Simulation summary

Formula  Symmetry  Method  Result
orthorhombic Ni3O4  Cmmm  r2SCAN+U  frozen-geometry energy gain of ferromagnetic over antiparallel order -107.5 meV per magnetic atom; Δ(E_AFM − EFM) per +1% volumetric strain 3.66 meV per magnetic atom; moment magnitude with parallel spin alignment relative to that with antiparallel alignment 1.05; relative volume excess of the ferromagnetic state over the antiparallel spin state 1.00 %; fraction of the energy advantage of antiparallel over parallel spins lost on a 1% increase in volume 3.4 %; energy of the ferromagnetic state relative to the antiferromagnetic state at the same geometry 108 meV per magnetic atom
VOF  Pmmn  r2SCAN+rVV10  frozen-geometry energy gain of ferromagnetic over antiparallel order -7.3 meV per magnetic atom; Δ(E_AFM − EFM) per +1% volumetric strain -0.81 meV per magnetic atom; relative volume excess of the ferromagnetic state over the antiparallel spin state -0.82 %; moment magnitude with parallel spin alignment relative to that with antiparallel alignment 1.02; absolute value of the change in E(↑↓) − E(↑↑) for a volume expansion of 1% 0.81 meV per magnetic atom; magnitude of the volume change needed to make the two magnetic orders degenerate 4.4 %
tetragonal CrAlMgO4  P4122  r2SCAN+U  frozen-geometry energy gain of ferromagnetic over antiparallel order -30.5 meV per magnetic atom; Δ(E_AFM − EFM) per +1% volumetric strain 1.92 meV per magnetic atom; relative volume excess of the ferromagnetic state over the antiparallel spin state 0.22 %; moment magnitude with parallel spin alignment relative to that with antiparallel alignment 1.01; fraction of the energy advantage of antiparallel over parallel spins lost on a 1% increase in volume 6.3 %; energy of the ferromagnetic state relative to the antiferromagnetic state at the same geometry 30 meV per magnetic atom
tetragonal CuTlF3  I4/mcm  r²SCAN  frozen-geometry energy gain of ferromagnetic over antiparallel order -63.1 meV per magnetic atom; Δ(E_AFM − EFM) per +1% volumetric strain -0.83 meV per magnetic atom; relative volume excess of the ferromagnetic state over the antiparallel spin state -0.38 %; moment magnitude with parallel spin alignment relative to that with antiparallel alignment 1.06
cubic SnMnF6  Fm-3m  r2SCAN+U  frozen-geometry energy gain of ferromagnetic over antiparallel order -7.5 meV per magnetic atom; Δ(E_AFM − EFM) per +1% volumetric strain 0.48 meV per magnetic atom; relative volume excess of the ferromagnetic state over the antiparallel spin state 0.07 %; moment magnitude with parallel spin alignment relative to that with antiparallel alignment 1.00; fraction of the energy advantage of antiparallel over parallel spins lost on a 1% increase in volume 6.4 %; energy of the ferromagnetic state relative to the antiferromagnetic state at the same geometry 7 meV per magnetic atom
BeAlCrO4  Pnma  r2SCAN+U  frozen-geometry energy gain of ferromagnetic over antiparallel order -73.6 meV per magnetic atom; Δ(E_AFM − EFM) per +1% volumetric strain 4.23 meV per magnetic atom; relative volume excess of the ferromagnetic state over the antiparallel spin state 0.49 %; moment magnitude with parallel spin alignment relative to that with antiparallel alignment 1.01; fraction of the energy advantage of antiparallel over parallel spins lost on a 1% increase in volume 5.8 %; energy of the ferromagnetic state relative to the antiferromagnetic state at the same geometry 74 meV per magnetic atom
tetragonal WCrSr2O6  I4/mmm  r2SCAN+U  frozen-geometry energy gain of ferromagnetic over antiparallel order -95.6 meV per magnetic atom; Δ(E_AFM − EFM) per +1% volumetric strain 3.84 meV per magnetic atom; moment magnitude with parallel spin alignment relative to that with antiparallel alignment 1.03; relative volume excess of the ferromagnetic state over the antiparallel spin state 0.54 %; fraction of the energy advantage of antiparallel over parallel spins lost on a 1% increase in volume 4.0 %; energy of the ferromagnetic state relative to the antiferromagnetic state at the same geometry 96 meV per magnetic atom